Computed values

[HSE06 on r2SCAN geometries] a-InGaO (In:Ga = 1:1), O atom (bonded to 3 In and 1 Ga; 3.75 Å from the defect) at an O vacancy with one H 3.4 Å away (charge -1; as H on metal; the missing O was bonded to 3 In and 1 Ga; the metals nearest to the vacant site are In at 1.5 Å, In at 2.0 Å, Ga at 2.2 Å, In at 3.3 Å and Ga at 3.6 Å) (remark: such values missed their lab check; a learned potential made the glass; metals trap two of the electrons, and in HSE06 such forms are almost never as stable as charge +1; the sign means little, as η is near 1): electric quadrupole coupling constant C_Q of the O-17 nucleus = 1.75 MHz
[r²SCAN] a-GaZnO (Ga:Zn = 1:2), O atom (bonded to 4 Zn at 1.88 to 2.06 Å), quenched structure 5, no defects (remark: such values missed their lab check; a learned potential made the glass; the sign means little, as η is near 1): electric quadrupole coupling constant C_Q of the O-17 nucleus = -1.00 MHz, EFG asymmetry parameter η = 0.91
[r²SCAN] amorphous mixed oxide of indium, gallium and zinc in the atomic proportions 10:1:1, O atom (bonded to 2 In, 1 Ga and 1 Zn; 3.49 Å from the defect) at an O vacancy holding one H (charge +1; as H on metal; the missing O was bonded to 2 In and 1 Ga; nearest metals In at 1.8 Å, In at 2.2 Å, Ga at 2.8 Å, In at 3.2 Å and In at 3.6 Å) (remark: such values missed their lab check; a learned potential made the glass): electric quadrupole coupling constant C_Q of the O-17 nucleus = 3.77 MHz, EFG asymmetry parameter η = 0.51
[HSE06 on r2SCAN geometries] amorphous In-Ga-Zn oxide (In:Ga:Zn = 1:4:1), O atom (bonded to 2 Ga and 1 Zn; 3.21 Å from the defect) at interstitial H (charge +1; as a hydroxyl; nearest metals Ga at 2.3 Å, In at 2.8 Å, Ga at 3.0 Å, Zn at 3.1 Å and Ga at 3.2 Å) (remark: such values missed their lab check; a learned potential made the glass; includes a lasting rearrangement of the glass): electric quadrupole coupling constant C_Q of the O-17 nucleus = 6.15 MHz
[r²SCAN] amorphous Ga-Zn oxide (Ga:Zn = 5:1), O atom (bonded to 3 Ga; 2.61 Å from the defect) at interstitial H (charge -1; as H on metal; nearest metals Ga at 1.6 Å, Ga at 1.7 Å, Ga at 2.8 Å, Ga at 3.0 Å and Ga at 3.1 Å) (remark: such values missed their lab check; a learned potential made the glass; usually not the lowest form at this charge): electric quadrupole coupling constant C_Q of the O-17 nucleus = 5.64 MHz, EFG asymmetry parameter η = 0.71
[LAK on r2SCAN geometries] amorphous In-Zn oxide (In:Zn = 1:1), O atom (bonded to 2 In and 2 Zn; 3.15 Å from the defect) at an O vacancy (charge +2; the missing O was bonded to 2 In and 2 Zn; nearest metals In at 2.4 Å, In at 2.7 Å, Zn at 2.7 Å, Zn at 2.7 Å and Zn at 2.7 Å) (remark: such values missed their lab check; a learned potential made the glass): electric quadrupole coupling constant C_Q of the O-17 nucleus = -2.33 MHz
[r²SCAN] amorphous mixed oxide of indium, gallium and zinc in the atomic proportions 1:3:2, O atom (bonded to 2 Ga and 1 Zn; 3.46 Å from the defect) at interstitial H (charge +1; as a hydroxyl; nearest metals Ga at 2.5 Å, Ga at 2.5 Å, Ga at 3.3 Å, Zn at 3.4 Å and Ga at 3.5 Å) (remark: such values missed their lab check; a learned potential made the glass): electric quadrupole coupling constant C_Q of the O-17 nucleus = 5.57 MHz, EFG asymmetry parameter η = 0.07
[HSE06 on r2SCAN geometries] a-InGaO (In:Ga = 1:5), O atom (bonded to 1 In and 2 Ga at 1.81 to 2.20 Å), quenched structure 6, no defects (remark: such values missed their lab check; a learned potential made the glass): electric quadrupole coupling constant C_Q of the O-17 nucleus = 5.60 MHz